DFT results

Task: estimate the LDA result for YScMn2O6 (space group P-3m1).
Answer: net magnetization 0.75 Bohr magnetons per atom

Q: What does PBE give for C15 HfCo2 (space group Fd-3m) (+3% uniaxial strain along [001], other dimensions held)?
A: The net magnetization is 0.47 Bohr magnetons per atom.

Task: estimate the r2SCAN result for RbLi2CrO3 (space group Cmcm).
Answer: net magnetization 0.43 Bohr magnetons per atom

Q: What does HSE03 give for CdMnS2 (space group P3m1) (remark: not the ground state)?
A: The net magnetization is 1.25 Bohr magnetons per atom.

Task: estimate the rev-vdW-DF2 result for TiReS4 (space group P-6m2) (at 1.5 GPa).
Answer: net magnetization 0.06 Bohr magnetons per atom

Task: estimate the PBEsol result for Pb2ZrRuO6 (space group Fm-3m).
Answer: net magnetization 0.20 Bohr magnetons per atom

Task: estimate the PBE result for vanadium monoselenide (space group P63/mmc) (remark: not the ground state).
Answer: net magnetization 1.12 Bohr magnetons per atom

Task: estimate the PBEsol result for Ti3VO6 (space group R3).
Answer: net magnetization 0.10 Bohr magnetons per atom

Task: estimate the AM05 result for Mn2NBr (space group P3m1) (on the lattice of Co2NBr).
Answer: net magnetization 0.67 Bohr magnetons per atom

Task: estimate the LDA result for Fe3Co2Ni (space group P2/m) (+2% (100) biaxial strain, out-of-plane dimension fixed).
Answer: net magnetization 2.07 Bohr magnetons per atom

Task: estimate the LDA result for L12 Fe3Ge.
Answer: net magnetization 1.58 Bohr magnetons per atom
As measured, Fe3Ge (Pm-3m) has a saturation moment per atom of 1.65 μB (cubic).

Q: What does PBE+D3(BJ) give for MoReTe4 (space group P-6m2) (at 3 GPa)?
A: The net magnetization is 0.00 Bohr magnetons per atom.

Task: estimate the HSEsol result for CdI2-type vanadium(II) chloride (remark: not the ground state).
Answer: net magnetization 1.00 Bohr magnetons per atom

Task: estimate the PBE result for Sc3HfV6Si6 (space group Amm2).
Answer: net magnetization 0.05 Bohr magnetons per atom

Task: estimate the PBEsol result for LiCoF4 (space group P21/c) (+2% uniaxial deformation along [100]) (remark: not the ground state).
Answer: net magnetization 0.67 Bohr magnetons per atom

Task: estimate the PBE result for SrCaZrFeO6 (space group F-43m).
Answer: net magnetization 0.20 Bohr magnetons per atom